First-principles data

Calculations on an O atom (bonded to 2 In and 1 Ga; 3.83 Å from the defect) at an O vacancy with one H 2.1 Å away (charge -1; as H on metal; the missing O was bonded to 1 In and 2 Ga; the metals nearest to the vacant site are Ga at 1.6 Å, Ga at 1.6 Å, In at 2.3 Å, Ga at 3.5 Å and Ga at 3.8 Å) in a-InGaZnO (In:Ga:Zn = 2:3:1) with r2SCAN (remark: such values missed their lab check; a learned potential made the glass; metals trap two of the electrons, and in HSE06 such forms are almost never as stable as charge +1) yield a quadrupole coupling C_Q of ¹⁷O of 4.92 MHz and a field-gradient asymmetry η of 0.45.

Calculations on an O atom (bonded to 4 Ga at 1.86 to 2.30 Å) in non-crystalline In-Ga oxide of metal composition In:Ga = 1:5 (defect-free, quenched sample 4) with LAK on r²SCAN geometries (remark: such values missed their lab check; a learned potential made the glass) yield a quadrupole coupling C_Q of ¹⁷O of -2.95 MHz.

Calculations on an O atom (bonded to 3 In and 1 Zn; 3.07 Å from the defect) at an O vacancy with one H 2.5 Å away (charge -1; as H on metal; the missing O was bonded to 3 In and 1 Ga; the metals nearest to the vacant site are Ga at 1.6 Å, In at 2.1 Å, In at 2.2 Å, In at 2.4 Å and In at 3.6 Å) in a-InGaZnO (In:Ga:Zn = 10:1:1) with r2SCAN (remark: such values missed their lab check; a learned potential made the glass; the structure isn't a minimum in HSE06; metals trap two of the electrons, and in HSE06 such forms are almost never as stable as charge +1) yield a quadrupole coupling C_Q of ¹⁷O of 3.29 MHz and a field-gradient asymmetry η of 0.55.

Calculations on an O atom (bonded to 1 In, 2 Ga and 1 Zn; 3.09 Å from the defect) at interstitial H (charge -1; as a hydroxyl; nearest metals Ga at 2.3 Å, In at 2.7 Å, Zn at 2.7 Å, In at 2.9 Å and In at 3.0 Å) in a-InGaZnO (In:Ga:Zn = 2:1:3) with HSE06 on r²SCAN geometries (remark: such values missed their lab check; a learned potential made the glass; the structure isn't a minimum in HSE06; it may ionize in a larger cell; metals trap two of the electrons, and in HSE06 such forms are almost never as stable as charge +1; the sign means little, as η is near 1) yield a quadrupole coupling C_Q of ¹⁷O of -2.55 MHz.

With r²SCAN with semicore states, we obtain for an O atom (bonded to 1 In and 2 Ga at 1.82 to 2.28 Å) in amorphous In-Ga-Zn oxide (In:Ga:Zn = 1:2:1) (defect-free, quenched sample 6) (remark: such values missed their lab check; a learned potential made the glass) a quadrupole coupling C_Q of ¹⁷O of 4.35 MHz.

Calculations on an O atom (bonded to 3 In and 1 Ga at 2.14 to 2.29 Å) in amorphous In-Ga oxide (In:Ga = 2:1) (defect-free, quenched sample 3) with LAK on r²SCAN geometries (remark: such values missed their lab check; a learned potential made the glass) yield a quadrupole coupling C_Q of ¹⁷O of 2.60 MHz.

Calculations on an O atom (bonded to 2 Ga and 1 Zn; 2.93 Å from the defect) at an O vacancy holding one H (charge +1; as H on metal; the missing O was bonded to 1 In, 1 Ga and 2 Zn; nearest metals Ga at 1.8 Å, Zn at 2.2 Å, In at 2.5 Å, Zn at 2.9 Å and Ga at 3.2 Å) in a-InGaZnO (In:Ga:Zn = 1:1:2) with HSE06 on r²SCAN geometries (remark: such values missed their lab check; a learned potential made the glass) yield a quadrupole coupling C_Q of ¹⁷O of 5.43 MHz.

Calculations on an O atom (bonded to 1 In and 2 Ga; 3.71 Å from the defect) at interstitial H (charge +1; as a hydroxyl; nearest metals In at 2.5 Å, In at 2.6 Å, Ga at 2.9 Å, In at 3.2 Å and In at 3.5 Å) in amorphous InGaZnO4 of low density (5.53 g/cm³) with HSE06 on r²SCAN geometries (remark: such values missed their lab check; a learned potential made the glass; the sign means little, as η is near 1) yield a quadrupole coupling C_Q of ¹⁷O of 5.27 MHz.